First-principles data

Within DD-r2SCAN, Pt on Si's site in zinc-blende SiGe (space group F-43m) (an ordered alloy, net spin 1 μB at charge +1 and 2 μB at charge 0) (remark: the same atoms are lower as another defect; the spin is unsure) is found to have a (+1/0) CTL above the VBM of 0.32 eV and a (+1/0) CTL below the CBM of 0.78 eV. Au2Ni4Si7 (space group C2/m) (relaxed using the r2SCAN functional, b the shortest axis and a the longest) was studied in HSE06 hybrid DFT, where its ρλ product (constant mean free path, from the direction-averaged conductivity) equals 24.7 ×10⁻¹⁶ Ω m². Copper replacing aluminum (Cu_Al) in Al3Sc (scandium trialuminide) (space group Pm-3m) (Δμi ≤ 0 and vacancy E_f ≥ 0 as the only bounds on the rich limits, no limits from other compounds) was studied in PBEsol on r2SCAN geometries (remark: not checked against measurements), where its E_sol(Cu), Al-rich, μ_Cu = E_bulk(Cu) equals 0.08 eV and its E_sol(Cu), Sc-rich, μ_Cu = E_bulk(Cu) equals -0.55 eV. a substrate-free ZrO2 film 8 cation layers thick, cut parallel to the (100) plane of the tetragonal P42/nmc crystal (indexed using lattice constants 3.6 × 3.6 × 5.2 Å, O-to-N exchange, 1 × (3 O out, 2 N in) per face per lateral cell of 37 Å²) was studied in r2SCAN+rVV10 (remark: not checked against measurements; it may have no barrier to the lower form; only metastable), where its eff. coordination no., cation layer 1 from the surface, avg. of both faces equals 4.8, its eff. coordination no., cation layer 2 from the surface, avg. of both faces equals 5.7, its eff. coordination no., cation layer 3 from the surface, avg. of both faces equals 6.9 and its eff. coordination no., cation layer 4 from the surface, avg. of both faces equals 6.7. a substrate-free HfO2 film 6 cation layers thick, cut parallel to the (001) plane of the tetragonal P42/nmc crystal (indexed with a = 3.6 Å, b = 3.6 Å, c = 5.2 Å, clean slab biaxially strained by +1.5%) was studied in one-shot HSE06 on r2SCAN+rVV10 orbitals and geometries (remark: this method missed its lab check; it may have no barrier to the lower form; only metastable; the k-mesh can miss a band edge), where its ionisation energy from the bulk band edge (mean of both faces) equals 8.75 eV. gaseous MoO2(OiPr)⁻ (singlet, anion of: isopropoxodioxomolybdenum) was studied in ωB97X-D3(BJ), where its distance from the Mo centre to the nearest ligand O atom equals 1.715 Å, its max. central atom-ligand distance d(Mo-O) equals 1.913 Å, its smallest O–Mo–O bond angle equals 118 ° and its maximum O-Mo-O angle equals 122 °. Within ωB97M-V//ωB97X-D3(BJ), gaseous RuOCl2⁻ (anion of: dichlorooxoruthenium) is found to have a spin multiplicity of the lowest electronic state of 2. isolated N adatom on an unsupported 1T-HfS2 monolayer was studied in rev-vdW-DF2 (remark: a further charge may be stable), where its q at EF = E_VBM + Eg/2 equals 0.00 e. Within ωB97M-V//ωB97X-D3(BJ), gaseous RuCpEt (name: (cyclopentadienyl)(ethyl)ruthenium) is found to have a change in cation energy upon geometry optimization from the neutral structure of -0.34 eV and an E(anion, optimized) − E(anion, neutral geometry) of -0.24 eV. Within r2SCAN+rVV10, the (21-30) 180° domain wall in wurtzite ZnO (array of kinks spaced 2.5 cells apart on an IDB*, wall moves as the kinks move, +5% equibiaxial strain in the (0001) plane) (remark: this method missed its lab check) is found to have an excess thickness due to the domain wall of 4 pm. Manganese replacing boron (Mn_B) in hexagonal boron nitride was studied in r2SCAN+rVV10 with HSE06 band edges (remark: less sure for a partly filled d or f shell; the host's gap may be too narrow; this method missed its lab check), where its (+1/0) CTL above the VBM equals 2.20 eV, its (+1/0) CTL below the CBM equals 3.31 eV, its (0/-1) CTL above the VBM equals 3.54 eV and its (0/-1) CTL below the CBM equals 1.97 eV. oxygen vacancy near the a-Al2O3/a-In3GaZn2O8 interface (at a depth of 5.4 Å in amorphous In3GaZn2O8 from interface 1, with 3 In and 1 Zn nearest neighbors, EF = E_VBM of a-In3GaZn2O8, relative to molecular O2) was studied in r2SCAN meta-GGA (remark: one site in one model; a charge may be bound only by the small cell; not checked against measurements), where its formation energy of the defect with charge q = +1 equals 2.17 eV. the perovskite compound SrHfO3 (Pnma phase, (110) film biaxially strained by -2%, pseudocubic setting with a ≤ b) was studied in DFT (PBEsol) (remark: not checked against measurements), where its unit-cell edge length a equals 4.067 Å, its b equals 4.067 Å, its unit cell parameter c equals 3.990 Å, its volume per f.u. equals 65.96 Å³, its mean interoctahedral B–X–B bond angle equals 155.2 ° and its largest deviation of α, β or γ from 90° equals 2.2 °. Within HSE06 on r2SCAN geometries, a Zn atom (neighbours O at 1.92, 2.01, 2.05 and 2.14 Å; nearest metal Ga at 2.82 Å; 1.84 Å from the defect) at an O vacancy (charge +1; the missing O was bonded to 1 In and 2 Zn; nearest metals Zn at 1.8 Å, In at 1.8 Å, Zn at 1.9 Å, Ga at 3.5 Å and Ga at 3.7 Å) in amorphous InGaZnO_x (In/Ga/Zn molar ratio 1/2/1) (remark: not checked against measurements; a learned potential made the glass; the isotropic part lacks core polarization; this form is never the stable one in HSE06) is found to have a ⁶⁷Zn isotropic hyperfine parameter A_iso of 52.7 MHz, a smallest-magnitude principal value of the ⁶⁷Zn hyperfine tensor of 48.4 MHz, a ⁶⁷Zn hyperfine coupling Ayy (intermediate-magnitude principal value) of 50.4 MHz and a largest-magnitude principal value of the ⁶⁷Zn hyperfine tensor of 59.3 MHz. Within r2SCAN-D4//ωB97X-D3(BJ), H⁻ formation from gaseous RhH(PF3) by electron-induced ion-pair dissociation, leaving Rh(PF3)⁺ (remark: not checked against measurements) is found to have a 0 K thermochemical limit for the reaction of 9.97 eV. A Ti atom (bonded to 3 N at 2.08 to 2.12 Å, 1 H at 2.14 Å and 3 O at 2.20 to 2.44 Å; bonded to the added H; in the electrode's outer plane that the polarization points away from) at interstitial H (2.2 Å into the orthorhombic Hf0.5Zr0.5O2 from the electrode's outer plane that the polarization points away from) in a stack of TiN(111)/orthorhombic Hf0.5Zr0.5O2/TiN(111) stack with 5.6 additional O atoms per nm² was studied in PBEsol ΔSCF on r2SCAN geometries (remark: atoms' shifts narrowly missed their lab check; one small model of the interface; the oxide has a head-to-head domain wall), where its Ti 2p core-level shift (CLS) referenced to the same atom in the defect-free cell equals 0.06 eV, its ΔEB^initial(Ti 2p) vs. the same atom without the defect equals 0.13 eV and its final-state component of the Ti 2p CLS vs. the same atom in the defect-free cell equals -0.07 eV.